First-principles data

tetragonal BaCaIr2N2 [P-4m2] | PBEsol (remark: without LO-TO splitting) | highest zone-center phonon frequency: 852 cm-1
tetragonal SrCa2Au3 [P4/mmm] | HSE06 | bulk modulus: 44 GPa